Calculated properties

crystal, space group, system, functional, computed smallest valence-to-conduction band gap at the same k-point [eV]
LiNaO₂(112̄0), "P6₃/mmc, #194", 4.9 Å film, HSE06, 3.531